Relaxed structures from a DFT study of Al substituting for Ti at the coincidence interface of C54 TiSi2(001) with bcc Ta(110)

They can include metastable forms and reference structures, such as a clean host or a free molecule. Learned potentials proposed many of the starting structures, and made any amorphous part.

A periodic cell (AlSi72Ta60Ti35), relaxed in r2SCAN with the first 33 atoms held:
168
Lattice="7.1153 4.1324 0 -7.2 12.3972 0 -0.6965 -0.1469 22.2986" pbc="T T T"
Ta 2.035 4.507 18.835
Ta 0.564 1.54 19.219
Ta -2.115 6.433 19.221
Ta 0.659 7.025 19.24
Ta 3.507 7.469 19.218
Ta -0.79 9.544 19.167
Ta -2.353 11.867 19.162
Ta -3.794 14.383 19.241
Ta -1.022 14.981 19.207
Ta -0.773 4.052 19.287
Ta 4.842 4.965 19.277
Ta -3.633 8.828 19.296
Ta 0.491 12.584 19.294
Ta 2.095 10.055 19.424
Ta -5.242 11.346 19.424
Si 4.44 3.232 21.324
Si -0.367 5.791 21.334
Si -2.848 10.268 21.32
Si -0.292 11.151 21.319
Si 2.057 1.671 21.457
Si -0.278 2.968 21.527
Ti 2.036 4.512 21.451
Si 4.355 6.055 21.519
Si -3.042 7.256 21.472
Si 2.013 7.353 21.452
Si -0.079 14.169 21.454
Ti -0.282 0.277 21.595
Ti -2.762 4.611 21.595
Ti -0.439 8.493 21.567
Ti -2.695 12.928 21.564
Ti -5.122 8.642 21.68
Si 1.973 9.988 21.915
Si -5.097 11.433 21.916
Si 3.979 3.995 1.3
Si 1.485 5.318 1.293
Ti -0.861 6.706 1.332
Ti -0.874 15.015 1.311
Ti 1.574 2.57 1.397
Si -0.775 3.96 1.385
Si 6.236 5.36 1.374
Ti 3.886 6.746 1.391
Si 1.533 8.115 1.371
Si -0.928 9.451 1.368
Si -0.802 12.276 1.359
Si -3.271 13.606 1.382
Si -3.206 8.125 1.487
Si 3.902 9.457 1.518
Ti -3.161 10.844 1.535
Ti 1.427 10.88 1.518
Si -5.634 12.266 1.522
Si 1.464 13.6 1.47
Ti 3.923 2.611 3.515
Si 1.583 4.001 3.497
Si 6.335 3.992 3.502
Si -0.893 5.324 3.531
Si 3.861 5.313 3.488
Ti 1.523 6.705 3.483
Si -0.832 8.126 3.512
Ti -0.861 10.873 3.537
Si -0.908 13.615 3.487
Si 1.518 1.223 3.597
Ti -0.836 2.588 3.556
Ti -3.212 6.718 3.609
Si 3.939 8.102 3.587
Si 1.491 9.43 3.563
Si -3.251 9.455 3.64
Ti -5.606 10.859 3.603
Si -3.216 12.288 3.59
Si 1.56 12.267 3.593
Ti 0.341 4.616 5.646
Ti 5.082 4.666 5.639
Si 2.736 6.051 5.62
Si 0.318 7.427 5.601
Si -2.035 14.287 5.628
Si 0.38 1.913 5.731
Si -2.083 3.262 5.719
Si 2.682 3.252 5.659
Si -4.439 7.415 5.685
Ti 2.708 8.786 5.711
Si -4.376 10.208 5.721
Si 0.376 10.212 5.653
Si -2.086 11.546 5.722
Si -6.89 11.567 5.67
Ti -4.452 12.922 5.725
Ti 0.314 12.948 5.663
Si -1.974 6.03 5.785
Ti -2.013 8.781 5.761
Si 0.26 6.078 7.611
Si 5.091 3.232 7.676
Si 0.372 14.346 7.73
Ti 2.525 4.68 7.779
Si 5.039 6.004 7.814
Si 2.562 7.323 7.827
Ti -4.226 8.78 7.8
Ti 0.39 8.864 7.766
Si 2.774 10.246 7.803
Si 0.371 11.583 7.81
Ti 0.359 0.492 7.906
Si 2.744 1.921 7.856
Si 0.182 3.255 7.896
Si -1.88 10.243 7.882
Si -4.424 11.541 7.886
Ti -2.041 12.973 7.897
Ti -2.145 4.628 8.003
Si -1.957 7.338 8.044
Si 3.856 3.857 9.592
Si -5.485 9.534 9.666
Ti 0.628 7.053 9.832
Si 2.731 8.779 9.816
Ti 1.374 2.28 9.957
Ti 3.785 6.507 9.966
Ti 1.606 11.025 9.953
Ti -3.057 11.075 9.971
Al -0.884 14.957 9.975
Si 6.009 5.234 10.07
Si -5.529 12.033 10.138
Si -0.594 12.294 10.057
Si -3.359 13.75 10.129
Si -0.914 3.854 10.217
Si -0.629 9.462 10.189
Si -1.89 6.219 10.291
Si -3.361 8.503 10.317
Si 1.785 4.776 10.442
Ta 4.172 3.556 12.068
Ta -5.884 9.846 12.116
Ta -2.944 4.825 12.188
Ta -1.459 7.911 12.241
Ta 1.325 8.593 12.151
Ta -1.652 13.422 12.246
Ta -1.495 2.405 12.293
Ta -0.126 5.502 12.251
Ta -0.175 10.987 12.278
Ta -7.252 12.348 12.252
Ta -4.445 12.888 12.297
Ta -4.351 7.323 12.398
Ta 1.33 3.087 12.475
Ta 2.71 6.102 12.453
Ta -3.018 10.278 12.456
Ta 0.603 1.415 14.63
Ta -0.805 3.964 14.609
Ta 2.059 4.508 14.616
Ta 4.89 5.04 14.56
Ta -2.227 6.423 14.595
Ta 0.612 7.032 14.574
Ta 3.501 7.598 14.613
Ta -3.724 8.895 14.648
Ta -0.838 9.47 14.614
Ta 1.986 10.016 14.623
Ta -5.179 11.345 14.597
Ta -2.312 11.946 14.626
Ta 0.547 12.491 14.593
Ta -3.725 14.407 14.561
Ta -0.905 14.955 14.556
Ta -1.513 2.429 16.917
Ta 1.296 2.923 16.86
Ta 4.183 3.517 16.866
Ta -2.926 4.936 16.906
Ta -0.108 5.5 16.884
Ta 2.794 6.087 16.851
Ta -1.52 7.947 16.895
Ta 1.33 8.565 16.917
Ta -3.027 10.411 16.913
Ta -0.132 11.008 16.91
Ta -7.314 12.326 16.887
Ta -4.474 12.844 16.921
Ta -1.617 13.459 16.872
Ta -4.409 7.393 16.965
Ta -5.861 9.87 16.954

A periodic cell (AlSi72Ta60Ti35), relaxed in r2SCAN with the first 33 atoms held:
168
Lattice="7.1153 4.1324 0 -7.2 12.3972 0 -0.6965 -0.1469 22.2986" pbc="T T T"
Ta 2.035 4.507 18.835
Ta 0.564 1.54 19.219
Ta -2.115 6.433 19.221
Ta 0.659 7.025 19.24
Ta 3.507 7.469 19.218
Ta -0.79 9.544 19.167
Ta -2.353 11.867 19.162
Ta -3.794 14.383 19.241
Ta -1.022 14.981 19.207
Ta -0.773 4.052 19.287
Ta 4.842 4.965 19.277
Ta -3.633 8.828 19.296
Ta 0.491 12.584 19.294
Ta 2.095 10.055 19.424
Ta -5.242 11.346 19.424
Si 4.44 3.232 21.324
Si -0.367 5.791 21.334
Si -2.848 10.268 21.32
Si -0.292 11.151 21.319
Si 2.057 1.671 21.457
Si -0.278 2.968 21.527
Ti 2.036 4.512 21.451
Si 4.355 6.055 21.519
Si -3.042 7.256 21.472
Si 2.013 7.353 21.452
Si -0.079 14.169 21.454
Ti -0.282 0.277 21.595
Ti -2.762 4.611 21.595
Ti -0.439 8.493 21.567
Ti -2.695 12.928 21.564
Ti -5.122 8.642 21.68
Si 1.973 9.988 21.915
Si -5.097 11.433 21.916
Si 3.969 3.983 1.295
Si 1.475 5.317 1.288
Ti -0.872 6.703 1.338
Ti -0.889 15.003 1.308
Ti 1.564 2.556 1.394
Si -0.788 3.954 1.38
Si 6.229 5.354 1.366
Ti 3.876 6.739 1.388
Si 1.525 8.106 1.374
Si -0.944 9.437 1.376
Si -0.815 12.257 1.353
Si -3.283 13.589 1.377
Si -3.211 8.116 1.493
Si 3.89 9.448 1.518
Ti -3.175 10.825 1.542
Ti 1.411 10.864 1.508
Si -5.645 12.251 1.521
Si 1.447 13.586 1.461
Ti -0.855 2.583 3.545
Ti 3.903 2.598 3.508
Si 1.564 3.987 3.484
Si 6.302 3.982 3.486
Si -0.913 5.319 3.518
Si 3.844 5.307 3.478
Ti 1.497 6.696 3.486
Si -0.861 8.121 3.541
Ti -0.881 10.861 3.546
Si -0.937 13.607 3.469
Si 1.498 1.211 3.591
Ti -3.243 6.71 3.615
Si 3.919 8.092 3.582
Si 1.464 9.42 3.558
Ti -5.622 10.837 3.6
Si -3.242 12.26 3.595
Si 1.545 12.254 3.572
Si -3.283 9.436 3.677
Ti 0.327 4.595 5.612
Ti 5.055 4.665 5.619
Si 2.724 6.031 5.614
Si 0.291 7.392 5.62
Si -6.903 11.587 5.625
Ti 0.247 12.913 5.608
Si -2.09 14.254 5.617
Si 0.355 1.916 5.717
Si 2.649 3.236 5.652
Si 5.01 7.38 5.718
Ti 2.688 8.78 5.705
Si 0.345 10.184 5.662
Si -2.145 11.474 5.726
Si 2.604 11.536 5.68
Ti -4.488 12.865 5.721
Si -2.005 5.994 5.764
Ti -2.052 8.743 5.849
Si -4.457 10.14 5.772
Si 0.342 5.977 7.605
Si 0.155 14.365 7.62
Si 5.078 3.23 7.651
Si 2.748 1.92 7.826
Ti 2.564 4.661 7.79
Si 5.058 6.015 7.806
Si 2.572 7.302 7.825
Ti 0.391 8.848 7.784
Si 2.721 10.165 7.774
Si 0.298 11.561 7.777
Ti 0.34 0.51 7.863
Si 0.196 3.248 7.902
Al -3.913 8.66 7.924
Si -4.446 11.634 7.934
Ti -2.076 12.932 7.867
Ti -2.147 4.627 8.002
Si -1.709 7.219 8.017
Si -1.784 10.29 7.955
Si -5.576 9.648 9.447
Si 3.987 3.887 9.593
Ti 0.546 6.954 9.843
Si 2.579 8.73 9.815
Ti -0.876 14.989 9.833
Ti 1.443 2.299 9.944
Ti 1.72 11.146 9.866
Ti 3.824 6.538 9.969
Ti -3.055 11.142 10.026
Si 6.068 5.212 10.082
Si -5.627 12.052 10.148
Si -0.547 12.397 10.068
Si -3.244 13.812 10.136
Si -0.844 3.944 10.223
Si -0.501 9.465 10.187
Si -2.071 6.415 10.353
Si 1.858 4.754 10.457
Si -3.472 8.706 10.545
Ta -5.809 9.813 12.009
Ta 4.183 3.554 12.086
Ta -2.933 4.812 12.143
Ta 1.352 8.57 12.167
Ta -0.119 11.009 12.247
Ta -1.467 2.417 12.273
Ta -0.113 5.521 12.266
Ta -1.408 7.97 12.295
Ta -7.244 12.348 12.278
Ta -4.422 12.896 12.262
Ta -1.61 13.434 12.264
Ta -4.292 7.27 12.435
Ta 1.337 3.085 12.468
Ta 2.727 6.092 12.461
Ta -2.966 10.346 12.539
Ta 0.62 1.416 14.628
Ta -0.787 3.966 14.601
Ta 2.075 4.509 14.619
Ta 4.906 5.046 14.56
Ta -2.208 6.42 14.611
Ta 0.627 7.035 14.581
Ta 3.52 7.599 14.613
Ta -0.806 9.491 14.632
Ta 2.01 10.018 14.644
Ta -5.157 11.343 14.583
Ta -2.278 11.974 14.645
Ta 0.59 12.501 14.576
Ta -3.711 14.412 14.564
Ta -0.883 14.957 14.57
Ta -3.692 8.89 14.684
Ta 2.804 6.086 16.849
Ta -1.501 2.43 16.917
Ta 1.311 2.923 16.861
Ta 4.193 3.518 16.867
Ta -2.914 4.935 16.91
Ta -0.101 5.5 16.884
Ta -1.507 7.952 16.907
Ta 1.342 8.566 16.924
Ta -3.018 10.416 16.924
Ta -0.117 11.013 16.916
Ta -7.298 12.33 16.887
Ta -4.464 12.847 16.92
Ta -1.604 13.462 16.874
Ta -4.396 7.397 16.972
Ta -5.848 9.875 16.953

A slab (AlSi72Ta60Ti35), relaxed in r2SCAN with the first 33 atoms held:
168
Lattice="7.1153 4.1324 0 -7.2 12.3972 0 0 0 33.49" pbc="T T F"
Ta 2.035 4.507 12.971
Ta -0.79 9.544 13.303
Ta -2.353 11.867 13.297
Ta -1.022 14.981 13.343
Ta 0.564 1.54 13.354
Ta 3.406 1.986 13.377
Ta -0.773 4.052 13.422
Ta 4.842 4.965 13.412
Ta -2.115 6.433 13.356
Ta 0.659 7.025 13.376
Ta 3.507 7.469 13.354
Ta -3.633 8.828 13.431
Ta 0.491 12.584 13.43
Ta 2.095 10.055 13.56
Ta -5.242 11.346 13.56
Si 4.44 3.232 15.46
Si -0.367 5.791 15.47
Si -2.848 10.268 15.456
Si -0.292 11.151 15.455
Si 2.057 1.671 15.593
Ti 2.036 4.512 15.587
Si -3.042 7.256 15.608
Si 2.013 7.353 15.588
Si -0.079 14.169 15.589
Si -0.278 2.968 15.663
Ti 6.833 4.409 15.73
Si 4.355 6.055 15.655
Ti -0.439 8.493 15.702
Ti 4.353 8.743 15.731
Ti -2.695 12.928 15.699
Ti 1.993 12.774 15.815
Si 1.973 9.988 16.05
Si -5.097 11.433 16.051
Ta 1.314 2.972 6.507
Ta 4.163 3.527 6.511
Ta -0.099 5.486 6.513
Ta 2.75 6.041 6.507
Ta 5.59 6.573 6.518
Ta -1.557 7.955 6.532
Ta 1.311 8.522 6.531
Ta 4.16 9.088 6.517
Ta -2.995 10.424 6.543
Ta -0.142 10.983 6.543
Ta 2.704 11.539 6.54
Ta -4.448 12.887 6.529
Ta -1.579 13.453 6.53
Ta 1.275 14.001 6.538
Ta -0.18 16.454 6.515
Ta 0.605 1.457 8.72
Ta -0.818 3.963 8.709
Ta 2.032 4.507 8.686
Ta 4.882 5.051 8.707
Ta -2.239 6.445 8.746
Ta 0.606 7.007 8.72
Ta 3.459 7.557 8.721
Ta -0.834 9.474 8.749
Ta -2.303 11.934 8.747
Ta -3.742 14.402 8.717
Ta -0.898 14.964 8.743
Ta -3.698 8.911 8.771
Ta 2.022 10.036 8.766
Ta -5.159 11.373 8.764
Ta 0.561 12.497 8.77
Ta 1.278 2.923 10.995
Ta 4.162 3.523 11.012
Ta 6.998 4.079 11.043
Ta -0.098 5.489 11.016
Ta 2.787 6.09 10.993
Ta 5.591 6.574 11.048
Ta -1.533 7.944 11.042
Ta 4.182 9.068 11.049
Ta -1.605 13.463 11.037
Ta 1.333 8.558 11.07
Ta -3.012 10.414 11.061
Ta -0.126 10.993 11.063
Ta 2.705 11.528 11.111
Ta -4.469 12.851 11.068
Ta 1.272 14.013 11.108
Si 3.287 3.853 17.731
Si 0.791 5.184 17.741
Ti -1.568 14.867 17.747
Ti 0.884 2.434 17.826
Si -1.464 3.821 17.816
Si 5.547 5.218 17.805
Ti -1.559 6.554 17.763
Ti 3.198 6.602 17.831
Si 0.842 7.957 17.819
Si -1.628 9.283 17.81
Si -1.503 12.12 17.793
Si -3.965 13.461 17.811
Si -3.9 7.966 17.91
Si -6.334 12.121 17.943
Si 0.767 13.444 17.897
Si 3.2 9.304 17.955
Ti -3.857 10.687 17.951
Ti 0.727 10.72 17.959
Ti 3.232 2.473 19.941
Si 5.65 3.85 19.931
Si 0.893 3.863 19.941
Si 3.177 5.173 19.937
Si -1.605 13.467 19.924
Si 0.839 1.085 19.998
Si -1.59 5.177 19.962
Ti 0.831 6.56 19.968
Ti 5.588 6.585 19.976
Si -1.504 7.953 19.951
Si 3.243 7.952 20.03
Si -3.959 9.303 20.043
Si 0.789 9.273 20.017
Ti -1.552 10.705 19.971
Ti 3.197 10.704 20.038
Si -3.912 12.139 19.988
Si 0.847 12.113 20.032
Ti 0.815 14.841 20.013
Si -2.736 14.188 22.047
Si -0.285 1.79 22.09
Si 2.012 3.147 22.111
Ti -0.336 4.509 22.089
Ti 4.426 4.529 22.072
Si 2.082 5.887 22.098
Si -0.396 7.252 22.138
Ti -2.729 8.623 22.129
Si -5.091 10.026 22.132
Si -0.343 10.016 22.143
Si -2.791 11.38 22.081
Si 1.949 11.386 22.124
Ti -5.136 12.786 22.104
Ti -0.4 12.781 22.099
Si -0.439 15.521 22.078
Si -2.667 5.897 22.174
Si 4.375 7.262 22.157
Ti 2.011 8.64 22.152
Si -0.299 3.116 24.242
Si 4.397 3.114 24.182
Ti 6.827 4.5 24.196
Si -0.262 5.868 24.188
Si 4.501 5.865 24.247
Si 2.066 7.22 24.242
Si -2.765 10.053 24.241
Si -0.436 11.404 24.249
Ti -2.748 12.81 24.177
Si -0.318 14.187 24.212
Si 2.121 1.771 24.251
Ti 2.045 4.534 24.327
Si -2.92 7.303 24.274
Ti -0.355 8.66 24.346
Si 2.03 10.073 24.27
Si -5.157 11.398 24.253
Ti 1.972 12.77 24.268
Ti 4.383 8.624 24.403
Si -1.724 6.424 26.069
Si 2.368 8.833 26.346
Ti -1.55 14.829 26.328
Ti 0.889 2.344 26.393
Si -1.393 3.429 26.391
Si 3.402 3.69 26.39
Si 5.63 5.061 26.391
Ti 3.316 6.44 26.394
Al 0.658 6.951 26.375
Si -1.667 9.686 26.382
Ti -3.95 10.771 26.406
Ti 0.763 10.816 26.393
Si -6.335 12.039 26.354
Si -1.568 12.198 26.367
Si -3.876 13.464 26.37
Si 0.766 13.545 26.42
Si -4.282 8.217 26.701
Si 1.44 4.691 27.045

A slab (AlSi72Ta60Ti35), relaxed in r2SCAN with the first 33 atoms held:
168
Lattice="7.1153 4.1324 0 -7.2 12.3972 0 0 0 33.49" pbc="T T F"
Ta 2.035 4.507 12.971
Ta -0.79 9.544 13.303
Ta -2.353 11.867 13.297
Ta -1.022 14.981 13.343
Ta 0.564 1.54 13.354
Ta 3.406 1.986 13.377
Ta -0.773 4.052 13.422
Ta 4.842 4.965 13.412
Ta -2.115 6.433 13.356
Ta 0.659 7.025 13.376
Ta 3.507 7.469 13.354
Ta -3.633 8.828 13.431
Ta 0.491 12.584 13.43
Ta 2.095 10.055 13.56
Ta -5.242 11.346 13.56
Si 4.44 3.232 15.46
Si -0.367 5.791 15.47
Si -2.848 10.268 15.456
Si -0.292 11.151 15.455
Si 2.057 1.671 15.593
Ti 2.036 4.512 15.587
Si -3.042 7.256 15.608
Si 2.013 7.353 15.588
Si -0.079 14.169 15.589
Si -0.278 2.968 15.663
Ti 6.833 4.409 15.73
Si 4.355 6.055 15.655
Ti -0.439 8.493 15.702
Ti 4.353 8.743 15.731
Ti -2.695 12.928 15.699
Ti 1.993 12.774 15.815
Si 1.973 9.988 16.05
Si -5.097 11.433 16.051
Ta 1.315 2.972 6.507
Ta 4.163 3.527 6.511
Ta -0.099 5.486 6.513
Ta 2.75 6.041 6.508
Ta 5.59 6.573 6.518
Ta -1.556 7.956 6.532
Ta 1.312 8.522 6.531
Ta 4.16 9.089 6.517
Ta -2.995 10.424 6.543
Ta -0.142 10.983 6.543
Ta 2.704 11.54 6.54
Ta -4.447 12.887 6.529
Ta -1.579 13.453 6.53
Ta 1.275 14.001 6.538
Ta -0.18 16.454 6.515
Ta 0.606 1.456 8.72
Ta -0.817 3.963 8.709
Ta 2.033 4.507 8.686
Ta 4.883 5.051 8.707
Ta -2.239 6.445 8.747
Ta 0.606 7.007 8.72
Ta 3.459 7.557 8.721
Ta -0.834 9.474 8.749
Ta -2.303 11.934 8.747
Ta -3.742 14.402 8.718
Ta -0.897 14.964 8.743
Ta -3.698 8.911 8.771
Ta 2.022 10.036 8.767
Ta -5.159 11.373 8.764
Ta 0.561 12.497 8.77
Ta 1.278 2.923 10.995
Ta 4.162 3.523 11.012
Ta 6.998 4.079 11.043
Ta -0.097 5.489 11.016
Ta 2.787 6.09 10.993
Ta 5.591 6.574 11.049
Ta -1.532 7.944 11.043
Ta 4.183 9.068 11.049
Ta -1.605 13.463 11.037
Ta 1.333 8.558 11.071
Ta -3.012 10.414 11.061
Ta -0.126 10.993 11.063
Ta 2.705 11.528 11.111
Ta -4.469 12.851 11.069
Ta 1.272 14.013 11.108
Si 3.287 3.843 17.744
Si 0.791 5.173 17.74
Ti 0.878 2.431 17.841
Si -1.47 3.808 17.812
Si 5.539 5.206 17.811
Ti -1.557 6.553 17.761
Ti 3.191 6.59 17.824
Si 0.836 7.96 17.805
Si -1.628 9.29 17.802
Si -1.5 12.136 17.799
Si -3.968 13.465 17.82
Ti -1.567 14.871 17.756
Si -3.898 7.98 17.902
Si 3.212 9.304 17.943
Ti 0.727 10.734 17.947
Si 0.771 13.459 17.903
Ti -3.851 10.698 17.951
Si -6.324 12.123 17.954
Si 3.177 5.159 19.942
Ti 0.845 6.56 19.942
Si -1.497 7.957 19.936
Si -1.618 13.476 19.949
Si 0.824 1.081 20.023
Ti 3.229 2.465 19.971
Si 5.654 3.844 19.962
Si 0.894 3.865 19.971
Si -1.569 5.167 19.953
Ti 5.597 6.574 19.977
Si 3.246 7.951 19.992
Si -3.966 9.31 20.033
Si 0.791 9.282 19.985
Ti -1.562 10.711 19.966
Ti 3.198 10.71 20.007
Si -3.907 12.137 20.007
Si 0.832 12.118 20.024
Ti 0.801 14.853 20.039
Si 2 3.12 22.129
Ti -0.352 4.518 22.146
Ti 4.403 4.502 22.099
Si -2.668 5.912 22.101
Si 2.068 5.906 22.104
Si -0.372 7.23 22.115
Si 4.376 7.263 22.108
Ti -2.711 8.634 22.106
Ti 2.017 8.633 22.099
Si -5.077 10.046 22.129
Si -0.334 10.017 22.087
Si -2.779 11.386 22.117
Si 1.97 11.408 22.092
Ti -5.144 12.781 22.121
Ti -0.383 12.796 22.11
Si -2.726 14.17 22.111
Si -0.328 1.758 22.155
Si -0.451 15.536 22.159
Si -0.225 3.137 24.25
Si 4.287 5.934 24.158
Si -2.926 7.255 24.192
Ti -0.242 8.651 24.244
Si 2.077 10.078 24.193
Si -0.329 11.377 24.207
Ti 2.015 12.794 24.23
Si 2.105 1.732 24.259
Si 4.367 3.131 24.29
Ti 2.018 4.526 24.338
Si -0.252 5.919 24.283
Si 2.064 7.256 24.265
Ti 4.406 8.676 24.259
Si -2.64 9.972 24.281
Si -5.143 11.374 24.253
Ti -2.723 12.757 24.283
Si -0.318 14.148 24.28
Ti 6.74 4.514 24.363
Si -1.843 6.364 26.069
Si 5.437 6.791 26.084
Si 2.591 8.748 26.195
Ti 0.858 10.634 26.349
Si -1.362 11.921 26.315
Ti 0.833 2.229 26.413
Ti 0.571 7.11 26.426
Si -1.528 9.298 26.435
Ti -3.843 10.65 26.361
Si -6.174 11.892 26.424
Si -4.093 13.395 26.377
Si 0.816 13.397 26.437
Ti -1.64 14.671 26.361
Si 3.206 3.503 26.497
Al 3.073 6.113 26.518
Si -4.141 8.062 26.571
Si 1.02 4.656 26.924
Si 6.125 4.63 27.023

A slab (AlSi72Ta60Ti35), relaxed in r2SCAN with the first 33 atoms held:
168
Lattice="7.1153 4.1324 0 -7.2 12.3972 0 0 0 33.49" pbc="T T F"
Ta 2.035 4.507 12.971
Ta -0.79 9.544 13.303
Ta -2.353 11.867 13.297
Ta -1.022 14.981 13.343
Ta 0.564 1.54 13.354
Ta 3.406 1.986 13.377
Ta -0.773 4.052 13.422
Ta 4.842 4.965 13.412
Ta -2.115 6.433 13.356
Ta 0.659 7.025 13.376
Ta 3.507 7.469 13.354
Ta -3.633 8.828 13.431
Ta 0.491 12.584 13.43
Ta 2.095 10.055 13.56
Ta -5.242 11.346 13.56
Si 4.44 3.232 15.46
Si -0.367 5.791 15.47
Si -2.848 10.268 15.456
Si -0.292 11.151 15.455
Si 2.057 1.671 15.593
Ti 2.036 4.512 15.587
Si -3.042 7.256 15.608
Si 2.013 7.353 15.588
Si -0.079 14.169 15.589
Si -0.278 2.968 15.663
Ti 6.833 4.409 15.73
Si 4.355 6.055 15.655
Ti -0.439 8.493 15.702
Ti 4.353 8.743 15.731
Ti -2.695 12.928 15.699
Ti 1.993 12.774 15.815
Si 1.973 9.988 16.05
Si -5.097 11.433 16.051
Ta 1.314 2.973 6.508
Ta 4.163 3.528 6.512
Ta -0.099 5.486 6.513
Ta 2.75 6.041 6.508
Ta 5.59 6.574 6.518
Ta -1.557 7.955 6.532
Ta 1.311 8.523 6.531
Ta 4.16 9.089 6.517
Ta -2.995 10.424 6.543
Ta -0.142 10.984 6.543
Ta 2.704 11.54 6.54
Ta -4.448 12.887 6.529
Ta -1.579 13.454 6.53
Ta 1.274 14.002 6.538
Ta -0.18 16.454 6.515
Ta 0.605 1.457 8.72
Ta -0.817 3.963 8.709
Ta 2.032 4.507 8.686
Ta 4.882 5.051 8.707
Ta -2.239 6.445 8.747
Ta 0.606 7.008 8.72
Ta 3.459 7.557 8.721
Ta -0.834 9.474 8.749
Ta -2.303 11.934 8.747
Ta -3.742 14.402 8.717
Ta -0.898 14.964 8.743
Ta -3.698 8.912 8.771
Ta 2.022 10.036 8.766
Ta -5.159 11.373 8.764
Ta 0.561 12.497 8.77
Ta 1.279 2.922 10.995
Ta 4.162 3.523 11.012
Ta 6.998 4.079 11.043
Ta -0.097 5.489 11.017
Ta 2.787 6.091 10.993
Ta 5.591 6.575 11.049
Ta -1.532 7.945 11.043
Ta 4.182 9.069 11.048
Ta -1.605 13.463 11.036
Ta 1.332 8.558 11.07
Ta -3.013 10.413 11.061
Ta -0.126 10.994 11.063
Ta 2.705 11.528 11.111
Ta -4.468 12.851 11.068
Ta 1.272 14.013 11.108
Si 3.286 3.845 17.747
Si 0.79 5.177 17.744
Ti 0.879 2.432 17.827
Si -1.465 3.813 17.808
Si 5.542 5.209 17.807
Ti -1.561 6.553 17.759
Ti 3.196 6.591 17.828
Si 0.84 7.95 17.817
Si -1.626 9.29 17.806
Si -1.502 12.133 17.797
Si -3.972 13.47 17.82
Ti -1.568 14.867 17.755
Si -3.899 7.973 17.905
Si 3.202 9.295 17.946
Si -6.331 12.127 17.948
Si 0.768 13.457 17.897
Ti -3.856 10.698 17.959
Ti 0.726 10.726 17.951
Si 5.649 3.845 19.95
Si 0.896 3.859 19.947
Si -1.585 5.17 19.941
Si 3.177 5.166 19.949
Si -1.506 7.955 19.945
Si -1.618 13.473 19.942
Si 0.83 1.089 20.007
Ti 3.236 2.467 19.979
Ti 0.833 6.556 19.968
Ti 5.585 6.581 19.974
Si 3.246 7.944 20.013
Si -3.965 9.303 20.044
Si 0.788 9.271 19.991
Ti -1.562 10.71 19.968
Ti 3.187 10.705 20.012
Si -3.909 12.146 20.004
Si 0.832 12.126 20.017
Ti 0.814 14.848 20.022
Si -0.303 1.807 22.101
Si 2.003 3.156 22.13
Ti -0.354 4.522 22.094
Ti 4.419 4.516 22.095
Si -2.682 5.869 22.108
Si 2.056 5.874 22.134
Si -0.397 7.231 22.129
Si 4.358 7.247 22.136
Ti -2.719 8.627 22.125
Ti 1.998 8.614 22.115
Si -0.345 10.002 22.12
Si -5.077 10.058 22.141
Si -2.761 11.406 22.13
Si 1.949 11.411 22.082
Ti -5.144 12.788 22.116
Ti -0.386 12.797 22.107
Si -2.734 14.151 22.124
Si -0.442 15.523 22.096
Si -0.253 11.379 24.147
Si 2.111 1.783 24.243
Si 4.403 3.113 24.233
Ti 6.822 4.527 24.208
Si -0.297 5.874 24.211
Si 4.444 5.872 24.247
Si -2.968 7.232 24.188
Si -2.855 10.01 24.206
Si 2.01 10.069 24.169
Si -0.365 3.166 24.25
Si 1.98 7.212 24.264
Ti -0.326 8.63 24.314
Si -5.167 11.429 24.276
Ti -2.682 12.749 24.344
Ti 2.004 12.792 24.277
Si -0.324 14.171 24.264
Ti 2.014 4.527 24.39
Ti 4.269 8.64 24.359
Si -1.376 10.494 26.04
Si -1.896 6.429 26.078
Si 2.078 8.787 26.221
Ti 0.826 2.424 26.375
Si -1.452 3.662 26.357
Si 3.456 3.715 26.441
Si 5.623 5.176 26.354
Ti 3.293 6.496 26.394
Ti 0.571 6.729 26.379
Ti -3.929 10.783 26.412
Al 1.117 11.128 26.436
Si -6.267 12.134 26.388
Si -4.076 13.525 26.39
Si 0.824 13.744 26.435
Ti -1.513 14.894 26.37
Si -3.682 8.231 26.484
Si -2.08 12.54 27.059
Si 1.606 4.689 27.289
